Simulation summary

formula, symmetry, theory, isochoric specific heat capacity (298 K) [J/g·K]
SrAuO2, C2/m, r2SCAN meta-GGA, 0.267
Y3CuGeSe7, P63, r2SCAN meta-GGA, 0.299
PtSnSe4, C2/m, r2SCAN+rVV10, 0.226
SrYAgSe3, P21/m, r2SCAN+rVV10, 0.278
tetragonal chalcocite (copper(I) sulfide), -, r2SCAN meta-GGA, 0.439
CuCoF7, Imma, r2SCAN+U, 0.711
AgSiBO4, I-4, r2SCAN meta-GGA, 0.510
antimony pentoxide (Sb2O5), C2/c, r2SCAN meta-GGA, 0.389
RhSi2O(PO4)3, P321, r2SCAN meta-GGA, 0.619
Ca3Y3AgS8, R-3m, r2SCAN meta-GGA, 0.463
SrNi2TeO6, R3, r2SCAN+U, 0.449
RbGaPH, P3m1, r2SCAN meta-GGA, 0.405
Cu2CdSiTe2Se2, Fmm2, r2SCAN+rVV10, 0.276
Sr3MgGe2, Ibam, r2SCAN meta-GGA, 0.334
CaGe(PO4)2, C2/c, r2SCAN meta-GGA, 0.633
LiTbSe2, R-3m, r2SCAN meta-GGA, 0.296
UH12C8O6, P-1, r2SCAN+rVV10, 0.594
Zr2TiNi4Sb4, I-42m, r2SCAN meta-GGA, 0.269
CaMoSbO6, C2/c, r2SCAN+U, 0.475
CeHf7O16, P-1, r2SCAN meta-GGA, 0.279
La3O4Br, Cmcm, r2SCAN meta-GGA, 0.312
Sr2Ag(PO4)2, C2/m, r2SCAN meta-GGA, 0.482
Y2AgAuO4, P-6m2, r2SCAN meta-GGA, 0.302
ZnInGaTe4, I-4, r2SCAN+rVV10, 0.222